Computed values

Within ωB97M-V//ωB97X-D3(BJ), the gas-phase dissociation Ti(NEt2) → Ti + NEt2 (remark: not checked against measurements; a ground state's spin is unsure) is found to have a BDE(0 K) of 2.66 eV. Within r2SCAN + T-matrix and Boltzmann transport, S substituting for N in beta-Si3N4 (P63/m, no. 176) (2c (on the threefold axis) N site, charge +1, no free-carrier scattering, averaged over directions) (remark: this method missed its lab check on dopants that give free carriers; the defect's scattering is probably a little low; this method makes the pure crystal's conductivity far too high) is found to have a phonon thermal conductivity at 300 K and a defect density of 1 × 10¹⁷ cm⁻³ of 205 W/mK, a lattice thermal conductivity at 300 K for a defect concentration of 1 × 10¹⁸ cm⁻³ of 202 W/mK, a κ_L at 300 K with 1 × 10¹⁹ defects/cm³ of 185 W/mK, a lattice heat conductivity for 1 × 10²⁰ defects per cubic centimetre at 300 K of 124 W/mK and a κ_ph (T = 300 K, n_def = 1 × 10²¹ cm⁻³) of 57.9 W/mK. Within scalar-relativistic r2SCAN, a two-atom system of uncharged Re and Pb in free space (lowest electronic state found, head-on collision, by centre-of-mass energy) (remark: not checked against measurements) is found to have a minimum internuclear distance at a collision energy of 300 eV of 1.038 angstrom, a minimum internuclear distance at a collision energy of 1000 eV of 0.789 angstrom and a minimum internuclear distance at a collision energy of 3000 eV of 0.594 angstrom. Within HSE06, the Au interstitial in ferroelectric orthorhombic ZrO2 (remark: this charge state isn't settled) is found to have a minimum Au–O interatomic distance in charge state -3 of 2.40 angstrom. Within r2SCAN+rVV10, the reaction O-H* + Ru(tmm)(CO)3 → O-Ru(CO)3(tmm·H)* (Ru(tmm)(CO)3 = tricarbonyl(trimethylenemethane)ruthenium) on w-CoO(0001) with a bridging OH density of 5.7 × 10¹⁴ cm⁻² (Co native oxide model) (1.40 nm² cell) (remark: not checked against measurements) is found to have a reaction energy with the products still adsorbed, referenced to the separated reactants of -0.55 eV. Within rev-vdW-DF2//r2SCAN+rVV10, the removal of one surface atom as Cu(g) on initially bare Cu(100), after adsorbing 3.9 I per nm² (1.01 nm² cell) (remark: not checked against measurements; an upper bound) is found to have a ΔE_removal at the most favorable site found, with any ligands drawn from the surface of 4.02 eV. An O atom (in C4H11O2Si; bonded to H and Si; accepting an H bond from O, donating an H bond to O) of the adsorbed product of the step O-Si(nPr)(OMe)2* + H2O → O-Si(nPr)(OH)(OMe)* + MeOH (earlier: Si(nPr)(OMe)3 binds at O-H and loses OMe as MeOH) on α-cristobalite SiO2(101) surface with 4.9 single silanol groups per nm² (coverage 0.61 per nm²) was studied in r2SCAN on r2SCAN+rVV10 geometries (remark: the product may have lower forms), where its Bader atomic charge q(O) in the electronic ground state equals -1.48 e, its O Bader charge (core-hole state, incl. hole charge) equals -0.90 e and its adsorbate's uptake of Bader electrons in response to core ionisation (overstates the charge transfer) equals 0.13. Within ωB97M-V//ωB97X-D3(BJ), the gas-phase dissociative electron attachment e⁻ + GaMe2(NHMe) → GaMe2 + NHMe⁻ (remark: not checked against measurements) is found to have a thermochemical onset at 0 K of 3.27 eV. Within HSE06 on r2SCAN geometries, a Ga atom (bonded to 5 O at 1.87 to 2.03 Å) in amorphous phase of In-Ga-Zn-O with 1:3:2 cation stoichiometry (defect-free, quenched sample 1) (remark: such values missed their lab check; a learned potential made the glass) is found to have a ⁷¹Ga C_Q of -11.1 MHz. Within r2SCAN+rVV10, bulk hcp Zr (stress-free) (remark: not checked against measurements) is found to have a lattice constant a of 3.236 Å and a lattice constant c of 5.140 Å. Within RPBE//rev-vdW-DF2, the surface dissociation step CH3CO* + * → CH3C* + O* on Al/Rh-terminated RhAl(110) (remark: not checked against measurements) is found to have a reaction energy E_rxn, non-interacting separate adsorbates of 0.26 eV. Within r2SCAN-D4//ωB97X-D3(BJ), gaseous Co(CO) (name: carbonylcobalt) is found to have an electronic energy of the quartet relative to the doublet of 0.32 eV. Within ωB97X-D3(BJ), the gas-phase ligand-exchange reaction Al(CH3)2Cl + SiH2Cl2 → AlH(CH3)Cl + SiHCl2CH3 is found to have an Al-H distance (new bond, first product) of 1.58 angstrom, a Mayer bond order of the new Al-H bond in the first product of 0.95, a Hirshfeld charge of Al in the first product of 0.55 e, a new Si–C bond length in the second product of 1.85 angstrom, a Mayer bond order (MBO) of the newly formed Si–C bond in the second product of 1.15 and a Hirshfeld charge on Si in the second product of 0.36 e. the gas-phase dissociative ionization e⁻ + TeO3 → TeO2 + O⁺ + 2 e⁻ was studied in ωB97M-V//ωB97X-D3(BJ) (remark: not checked against measurements), where its thermochemical onset at 0 K equals 15.48 eV. an isolated Cu adatom on Ru(0001) with 25% In in the top layer was studied in transition-state theory on r2SCAN+rVV10 with PBEsol's prefactor (remark: not checked against measurements; the slab's magnetism may be an artefact; the added element's arrangement is assumed), where its adatom hop rate per path along the easy diffusion direction at 25 °C equals 140 s⁻¹, its adatom hop rate per path along the easy diffusion direction at 100 °C equals 16000 s⁻¹, its adatom hop rate per path along the easy diffusion direction at 250 °C equals 3.4e+06 s⁻¹ and its adatom hop rate per path along the easy diffusion direction at 400 °C equals 6.8e+07 s⁻¹. Within LAK on r2SCAN geometries, a Zn atom (bonded to 3 O; 3.98 Å from the defect) at interstitial H (charge -1; as a hydroxyl; nearest metals Zn at 2.4 Å, Ga at 2.5 Å, Zn at 2.6 Å, Ga at 2.7 Å and Zn at 2.7 Å) in amorphous phase of In-Ga-Zn-O with 1:2:1 cation stoichiometry (remark: such values missed their lab check; a learned potential made the glass; it may ionize in a larger cell; metals trap two of the electrons, and in HSE06 such forms are almost never as stable as charge +1) is found to have an electric quadrupole interaction constant C_Q(⁶⁷Zn) of 51.7 MHz. the reaction Rh(C2H4)2(Cp)* → Rh(C2H4)(Cp)* + C2H4* on Rh(111) precovered with 5.7 NH per nm² (1.57 nm² cell) was studied in rev-vdW-DF2 (remark: this method missed its lab check on clean surfaces' barriers), where its transition-state energy relative to the adsorbed reactant equals 1.62 eV and its E_TS relative to the gas-phase reactant equals 0.76 eV. Within r2SCAN on r2SCAN+rVV10 geometries, the reaction B-O + H2 → B-H + H-O of one molecule with one B-O bond in borophosphosilicate glass (BPSG) with 3 B and 2 P atoms per 14 Si atoms (Si28B6P4O75 cell) (at one 1.37 Å bond picked as typical, with the attacked B bonded to 3 O, and the leaving O to 1 B and 1 Si at an angle of 138° to the bond) (remark: barely checked against measurements; the glass is a bond-switching model; probably about 0.2 eV too low, to judge by coupled cluster on molecules) is found to have a transition-state energy relative to the gas-phase molecule and pristine glass of 2.26 eV and an activation barrier ΔE‡ referenced to the molecule's most stable precursor state at the bond of 2.27 eV. a two-atom system of uncharged He and Pt in free space (lowest electronic state found, the interaction energy over the bare nuclei's repulsion) was studied in scalar-relativistic r2SCAN (remark: not checked against measurements), where its Coulomb screening factor for atoms 0.35 Å apart equals 0.109, its Coulomb screening factor for atoms 0.4 Å apart equals 0.0879, its Coulomb screening factor for atoms 0.45 Å apart equals 0.0708 and its Coulomb screening factor for atoms 0.5 Å apart equals 0.0571. Within rev-vdW-DF2, the reaction IrF6* → IrF5* + F* on Ir(111) (remark: this method missed its lab check) is found to have a transition-state energy relative to the adsorbed reactant of 0.17 eV and an E_TS relative to the gas-phase reactant of -2.17 eV. Li substituting for Zn in InGaZnO4 (P2/m, no. 10) (with its cations ordered, net spin 1 μB at charge 0 and 0 μB at charge -1) was studied in DD-r2SCAN + one-dimensional multiphonon theory with HSE06 coupling (remark: from an extrapolated curve; other routes probably dominate; near or past the s-wave limit, so it only shows fast capture; such values missed their lab check badly, and real capture can be far faster), where its direct multiphonon hole capture cross-section at 300 K, charge state -1 equals 2.8e-14 cm². gaseous FeH(CO)2 (name: dicarbonylhydridoiron) was studied in B2GP-PLYP-D3(BJ)//ωB97X-D3(BJ) (remark: a ground state's spin is unsure; spin-contaminated), where its doublet-state electronic energy with respect to the quartet state equals -0.33 eV. HfO2 with molybdenum on 12.5% of its cation sites and charge-compensating vacancies on 6.25% of its cation sites, in the polar orthorhombic Pca2_1 phase (stress-free, one quasi-random Hf26Mo4O64 cell, uniform polarization reversal with the polar and spacer layers swapping roles) was studied in PBEsol (remark: not checked against measurements), where its barrier height for polarization switching equals 34.1 meV per formula unit, its energy of the switched state referenced to the as-built state, dopants staying on the same sites equals 7.2 meV per formula unit and its half the switched polarization along c equals 43.4 μC cm⁻². Within ωB97M-V//ωB97X-D3(BJ), the gas-phase dissociation C5F12⁻ (much stretched) → CF3CFCF2CF2CF3 + F⁻ (parent molecule: perfluoropentane) (remark: not checked against measurements) is found to have a reaction energy for dissociation at 0 K of 1.74 eV. Bis(ethylcyclopentadienyl)ruthenium adsorbed on a full inhibitor layer of butanal (bound by butanal → C4H7O* + ½ H2; 5.9 per nm²), less one molecule per cell, on bare Mo(110) (1.54 nm² cell, gas at 10 Pa) was studied in transition-state theory on optB88-vdW//r2SCAN+rVV10 (remark: not checked against measurements; with estimated vibrations), where its common logarithm of the fraction of sites occupied by the intact molecule at equilibrium at 250 °C, disregarding reactions equals -6.5. Within r2SCAN+rVV10, the reaction Al(CH3)3(g) → Al(CH3)2* + CH3* (dissociative adsorption; Al(CH3)2 goes to the N atom and CH3 to the Ga atom) at two bonded surface atoms (bare Ga and bare N) on clean GaN(10-10) (1.32 nm² cell) is found to have a ZPE(product) − ZPE(separated reactants) of 0.08 eV. Within scalar-relativistic Hartree-Fock, a two-atom system of uncharged Si and Pd in free space (lowest electronic state found, relative to the separate atoms) (remark: not checked against measurements) is found to have an interaction energy at a separation of 1.8 Å of 0.728 eV and an interaction energy at a separation of 2 Å of -0.575 eV. Within harmonic transition-state theory on optB88-vdW//rev-vdW-DF2, the TiSi(210) surface reaction SiHBr3* → SiBr3* + H* (Si-terminated slab, cell edges b < c < a) (remark: the same calculation in rev-vdW-DF2 missed its lab check on barriers; it probably has a faster way to split) is found to have a lg(k_fwd/s⁻¹) at 200 °C of 12.7, a lg(k_fwd/s⁻¹) at 300 °C of 12.7, a lg(k_fwd/s⁻¹) at 400 °C of 12.7, a log10 of the backward rate constant in site⁻¹ s⁻¹ at 300 °C and unit coverages of 8.7 and a log10 of the reaction probability per gas-surface collision at 300 °C of 0.0. a freestanding (001)-oriented Hf0.5Zr0.5O2 thin film 6 cation layers thick, cut from the ferroelectric orthorhombic Pca2_1 phase (polar axis c, Hf and Zr in alternate planes, with 2 HF taken up on each face per 26 Å² cell, faces named by its polarization as cut) was studied in one-shot HSE06 on r2SCAN+rVV10 orbitals and geometries (remark: not checked against measurements; the film left that phase as it relaxed, and what it became depends on the search), where its surface excess energy per unit area relative to the parent crystal and gaseous HF at 0 K, averaged over both sides equals -1.086 J m-2 and its E_form from bulk monoclinic P21/c and free molecular HF at 0 K equals -231.9 meV per cation. Within PBEsol on r2SCAN+rVV10 geometries, perovskite SrTiO3 with 1 Ti replaced by Ta and 1 O by N in a supercell of 8 formula units (lowest arrangement found, stress-free, space group P1, pseudocubic axes a ≤ b ≤ c) (remark: not checked against measurements) is found to have a site-averaged aa component of the N Born effective charge tensor of -2.29 e, an average Born effective charge of N along the b axis of -2.28 e and a mean Born effective charge Z*_cc of N of -7.38 e. Within RPBE//rev-vdW-DF2, Al(CH3CH(CH2)CH3)Br2 adsorbed on Al-terminated Al3Ti(110) (remark: the same calculation in rev-vdW-DF2 missed its lab check on binding energies) is found to have a harmonic Gibbs free energy of adsorption at 10 Pa and 200 °C of 0.61 eV, a harmonic Gibbs free energy of adsorption at 10 Pa and 300 °C of 0.89 eV and a harmonic Gibbs free energy of adsorption at 10 Pa and 400 °C of 1.17 eV. Within HSE06 on r2SCAN+rVV10 geometries, non-polar orthorhombic (Pbcn) HfO2 with Sn on 12.5% of the cation sites (stress-free, one quasi-random Hf28Sn4O64 cell) (remark: not checked against measurements) is found to have a computed E_gap (counting any defect levels) of 5.90 eV.